- NpNi2 (C2/m), Zr substituting for Np, 1 in 12: LDA (remark: doubtful: it includes the strain energy of another functional's geometry) substitution energy -1.3 eV
- copper zirconium phosphide (CuZrP₂) (P4/nmm, no. 129), Au_Cu center, substitution level 1/8: PBEsol substitution energy 0.9 eV
- MoSTe (Pnma), N substituting for S, 1 in 8: PET-OMat-S+D3(BJ) (machine-learned potential) substitution energy 1.9 eV
- CuAl2-type NiTa₂, Li_Ni center, substitution level 1/8: PBEsol substitution energy 2.5 eV
- inverse spinel Fe₂NiO₄ (Imma, no. 74), Cu_Ni center, substitution level 1/4: PBEsol (remark: doubtful) substitution energy 0.7 eV
- yttrium scandium nitride (YScN₂) (R3m, no. 160), O_N center (site 8 of 8), substitution level 1/24: MACE-MPA-0+D3(BJ) (machine-learned potential) substitution energy -3.5 eV
- beta-AlCo, Ta_Co center, substitution level 1/16: r²SCAN (remark: doubtful: the cells may be in different spin or electronic states, so their differences needn't come from the stated change) substitution energy 2.6 eV
- tetradymite-type Bi2Te2Se (R-3m), Si substituting for Se, 1 in 7: LDA substitution energy 2.6 eV
- intermetallic LuCuIn (P31m, no. 157), Sc_Lu center, substitution level 1/9: optB88-vdW (remark: doubtful: it includes the strain energy of another functional's geometry) substitution energy 0.1 eV
- lead oxide (Pb₂O₃) (R3̄, no. 148), Ge_Pb center (6-fold site), substitution level 1/16: PBEsol substitution energy -2.3 eV
- MoN (P31c), As substituting for Mo (site 1 of 2), 1 in 24: r²SCAN substitution energy 4.7 eV
- intermetallic Pd₃Bi (Pmma, no. 51), P_Bi center (site 2 of 2), substitution level 1/8: PBEsol substitution energy 0.4 eV